Simulation summary

We ran r²SCAN with HSE06 band edges on O on the P site in BaP8 (P-1, #2) (atomic position 2i: 0.1, 0.38, 0.67) and found that its trap level E_t − E_v (+1/-1) is 0.47 eV and its trap depth E_c − E_t (+1/-1) is 0.97 eV.
We ran r²SCAN+rVV10 with HSE06 band edges on Te on the Sb site in cubic K3Sb (in the growth environment that most promotes this defect) and found that its defect formation energy E^f for a mid-gap Fermi level is -0.05 eV.
When the O vacancy paired with W on the Hf site in ordered Hf0.5Zr0.5O2 (Pc, #7) (ordered alloy phase) is calculated with HSE (remark: some electrons of W_Hf–v_O(-3) may be the host's own), the μ_spin(q = -3) is 1 μ_B.
We ran r²SCAN with HSE06 band edges on Zn on Be's site in BeZnSi2P4 (I-4) (in the growth that favours it most) and found that its defect formation energy E^f for a mid-gap Fermi level is 0.02 eV.
We ran r²SCAN on a (10-10)-oriented La3FeInS7 surface (P63, #173) (terminated by half a layer of Fe over S, S, S, La, LaS, InS, La, S, S, S, S, La, InS, LaS, La, S, S, S, 2 Fe and S) and found that its calculated band gap at the surface is 0.79 eV.
We ran HSE on vanadium on the Mo site in BaMoO3(SeO3) (P21/c, #14) and found that its trap level E_t − E_v (+3/+1) is 1.24 eV, its trap depth E_c − E_t (+3/+1) is 3.19 eV, its trap level E_t − E_v (+1/-1) is 1.96 eV and its trap depth E_c − E_t (+1/-1) is 2.47 eV.
When the (110) surface of Dy2CdS4 (Fd-3m) (ending in half a plane of Dy over S) is calculated with r²SCAN+rVV10, the change in distance of the outermost Dy atoms from the slab midplane on relaxation is -0.16 angstrom.
We ran r²SCAN on dilute-limit Nb incorporation in Ni2Ta9S6 (P-62m, #189) (remark: it replaces Ta) and found that its dissolution energy at saturation is 0.01 eV and its relaxation volume ΔV_rel is 0.4 Å³ per solute atom.
When a (1 3 -3)-oriented Cu2SiSe3 surface (Cc, #9) (terminated by Cu2SiSe3 over Cu2SiSe3, from the bulk band edges) is calculated with r²SCAN, the VBM depth below vacuum is 5.21 eV.
When a random alloy of Zn0.875Mg0.125TiO3 (R-3) is calculated with r²SCAN, the mean Zn–O NN distance is 2.12 angstrom and the mean Mg–O NN distance is 2.10 angstrom.
When Tb on the W site in 3R-WSe2 is calculated with r²SCAN+rVV10 with HSE06 band edges (remark: further charges may be stable; 4f levels left out), the trap level E_t − E_v (0/-1) is 0.26 eV and the trap depth E_c − E_t (0/-1) is 1.28 eV.
When Al on the Zn site in double perovskite Sr2ZnWO6 (P21/c, #14) is calculated with r²SCAN with HSE06 band edges (remark: further charges may be stable; The perfect crystal gains by a distortion that a defect or a carrier set off in another calculation, so it is probably unstable at 0 K, and these numbers are for the undistorted form), the emission FWHM at 300 K for hole capture in charge state 0 is 0.66 eV.
We ran r²SCAN+rVV10 on a self-trapped hole in AgZn2InTe4 (I-42m) (remark: no self-trapped carrier was found) and found that its self-trapping energy is 0.00 eV.
We ran HSE on vacancy-mediated S diffusion on the O sublattice in HfSiO4 (zircon-type, charge state +2) (remark: this method missed its lab check) and found that its migration energy E_m for 3D transport is 2.51 eV.
When Mo on the Al site in w-AlN (in the growth environment that most promotes this defect) is calculated with r²SCAN with HSE06 band edges, the defect formation energy E^f for a mid-gap Fermi level is 2.50 eV.
We ran r²SCAN on Cd and Ge on each other's sites in Y2CdGe2 (P4/mbm) (charge: 0) and found that its swap energy ΔE_swap for two nearby atoms is 1.81 eV.